Simulation summary

compound & case & theory & remark & result \\
\hline
amorphous SiBCN with 8% H (modelled as Si28B24N54C8H10) & reaction Si-N + HF → Si-F + H-N of one molecule with one Si-N bond, at one 1.86 Å bond picked for a low transition state, with the attacked Si bonded to 3 N and 1 C, and the leaving N to 3 Si at angles of 107° and 119° to the bond & r2SCAN+rVV10 & the glass is a bond-switching model; this glass's gap and easiest reactions may be those of defects & theoretical supercell bandgap at the Γ point prior to insertion of the molecule 2.74 eV; theoretical E$_g$ (supercell, Γ, pre-reaction complex) 2.78 eV \\
hydrogenated amorphous silicon carbonitride (SiCN:H) with 39% H (modelled as Si36N22C28H54) & reaction Si-H + H2 → Si-H + H2 of one molecule with one Si-H bond, at one 1.5 Å bond picked as typical, with the attacked Si bonded to 1 H, 1 N and 2 C, and the leaving H to 1 Si & PBE0-D3(BJ) on r2SCAN+rVV10 geometries & the glass is a bond-switching model & theoretical supercell bandgap at the Γ point prior to insertion of the molecule 5.46 eV; theoretical E$_g$ (supercell, Γ, pre-reaction complex) 5.50 eV; theoretical band gap E$_g$ at Γ for the transition structure 5.39 eV; theoretical band gap E$_g$ of the simulation cell (Γ point, product) 5.47 eV \\
hydrogenated amorphous SiC with 42 atomic percent hydrogen (simulated as Si$_{40}$C$_{44}$H$_{60}$) & reaction Si-Si + NH3 → Si-NH2 + H-Si of one molecule with one Si-Si bond, at one 2.39 Å bond picked for a low product, with the attacked Si bonded to 1 H, 2 C and 1 Si, and the leaving Si to 2 C and 2 Si at angles of 95°, 115° and 130° to the bond & PBE0-D3(BJ) on r2SCAN+rVV10 geometries & the glass is a bond-switching model & theoretical supercell bandgap at the Γ point prior to insertion of the molecule 4.35 eV; theoretical E$_g$ (supercell, Γ, pre-reaction complex) 4.38 eV; theoretical band gap E$_g$ at Γ for the transition structure 4.31 eV; theoretical band gap E$_g$ of the simulation cell (Γ point, product) 4.36 eV \\
silicon-rich hydrogenated amorphous silicon nitride (SiN:H) with 13% H (modelled as Si52N56H16) & reaction Si-H + H2O → Si-OH + H2 of one molecule with one Si-H bond, at one 1.48 Å bond picked as typical, with the attacked Si bonded to 1 H, 2 N and 1 Si, and the leaving H to 1 Si & PBE0-D3(BJ) on r2SCAN+rVV10 geometries & the glass is a bond-switching model & theoretical supercell bandgap at the Γ point prior to insertion of the molecule 4.09 eV; theoretical E$_g$ (supercell, Γ, pre-reaction complex) 4.10 eV; theoretical band gap E$_g$ at Γ for the transition structure 4.09 eV; theoretical band gap E$_g$ of the simulation cell (Γ point, product) 4.11 eV \\
amorphous carbon-doped silicon oxide (SiCOH) with a methyl/Si molar ratio of two thirds (represented by Si$_{27}$C$_{18}$O$_{45}$H$_{54}$) & reaction Si-CH3 + CH3OH → Si-OCH3 + CH4 of one molecule with one Si-CH3 bond, one bond chosen as representative, 1.83 Å long, coordination 3 O + 1 C at the attacked Si and 3 H + 1 Si at the leaving C, angles to the bond at that C 109°, 111°, 112° & PBE0-D3(BJ) on r2SCAN+rVV10 geometries & the glass is a bond-switching model & theoretical supercell bandgap at the Γ point prior to insertion of the molecule 7.97 eV; theoretical E$_g$ (supercell, Γ, pre-reaction complex) 7.23 eV; theoretical band gap E$_g$ at Γ for the transition structure 7.16 eV; theoretical band gap E$_g$ of the simulation cell (Γ point, product) 8.02 eV \\
glassy GeO$_2$ & reaction Ge-O + HF → Ge-F + H-O of one molecule with one Ge-O bond, for one representative 1.75 Å Ge–O bond, attacked Ge coordinated by 4 O, leaving O by 2 Ge, Ge–O–Ge angle 132° & r2SCAN+rVV10 & a learned potential made the glass; the attacked bond doesn't fully break & theoretical band gap E$_g$ at Γ for the transition structure 3.61 eV; theoretical band gap E$_g$ of the simulation cell (Γ point, product) 3.63 eV \\
amorphous silicon oxyfluoride (SiOF) whose F atomic fraction is 7% (represented by Si$_{36}$F$_8$O$_{68}$) & reaction Si-O + H2 → Si-H + H-O of one molecule with one Si-O bond, for one 1.62 Å bond between the attacked Si (bound to 1 F, 3 O) and the leaving O (bound to 2 Si, bond angle 135°), selected for a low-energy transition state & PBE0-D3(BJ) on r2SCAN+rVV10 geometries & the glass is a bond-switching model & theoretical supercell bandgap at the Γ point prior to insertion of the molecule 8.41 eV; theoretical E$_g$ (supercell, Γ, pre-reaction complex) 8.45 eV; theoretical band gap E$_g$ at Γ for the transition structure 8.23 eV; theoretical band gap E$_g$ of the simulation cell (Γ point, product) 8.42 eV \\
glassy MgSiO$_3$ & reaction Si-O + H2O → Si-OH + H-O of one molecule with one Si-O bond, at one 1.71 Å bond selected for low product energy, attacked Si coordinated by 4 O, leaving O by 2 Si and 1 Mg, its other bonds at 112° and 112° to the breaking bond & r2SCAN+rVV10 & a learned potential made the glass & theoretical supercell bandgap at the Γ point prior to insertion of the molecule 3.97 eV; theoretical E$_g$ (supercell, Γ, pre-reaction complex) 3.91 eV; theoretical band gap E$_g$ at Γ for the transition structure 4.02 eV; theoretical band gap E$_g$ of the simulation cell (Γ point, product) 4.33 eV \\
glassy GeS$_2$ & reaction S-S + HF → S-F + H-S of one molecule with one S-S bond, at one 2.05 Å bond picked as typical, with the attacked S bonded to 1 S and 1 Ge, and the leaving S to 2 S at an angle of 107° to the bond & PBE0-D3(BJ) on r2SCAN+rVV10 geometries & a learned potential made the glass; the highest of 2 saddles; a higher saddle may lie on the way & theoretical band gap E$_g$ at Γ for the transition structure 3.26 eV \\
glassy Zr$_2$Al$_2$O$_7$ & reaction Al-O + NH3 → Al-NH2 + H-O of one molecule with one Al-O bond, at one 1.83 Å bond of the attacked AlO5 unit, selected for low transition-state energy, the leaving O bound to 2 Al and 1 Zr at 111° and 127° from the bond & PBE0-D3(BJ) on r2SCAN+rVV10 geometries & a learned potential made the glass & theoretical supercell bandgap at the Γ point prior to insertion of the molecule 5.81 eV; theoretical E$_g$ (supercell, Γ, pre-reaction complex) 5.84 eV \\
hydrogenated amorphous silicon nitride (SiN:H) with 20% H (modelled as Si44N62H26) & reaction Si-N + NH3 → Si-NH2 + H-N of one molecule with one Si-N bond, at one 1.78 Å bond picked for a low transition state, with the attacked Si bonded to 1 H and 3 N, and the leaving N to 3 Si at angles of 107° and 120° to the bond & PBE0-D3(BJ) on r2SCAN+rVV10 geometries & the glass is a bond-switching model & theoretical supercell bandgap at the Γ point prior to insertion of the molecule 6.19 eV; theoretical E$_g$ (supercell, Γ, pre-reaction complex) 5.88 eV; theoretical band gap E$_g$ at Γ for the transition structure 5.89 eV; theoretical band gap E$_g$ of the simulation cell (Γ point, product) 6.12 eV \\
glassy Si$_2$N$_2$O & reaction Si-O + H2O → Si-OH + H-O of one molecule with one Si-O bond, single site chosen for a low-energy transition state: bond length 1.63 Å, Si under attack with 3 O and 1 N neighbors, departing O with 2 Si neighbors and a bond angle of 122° & PBE0-D3(BJ) on r2SCAN+rVV10 geometries & a learned potential made the glass; the attacked bond doesn't fully break & theoretical band gap E$_g$ at Γ for the transition structure 5.91 eV; theoretical band gap E$_g$ of the simulation cell (Γ point, product) 5.88 eV \\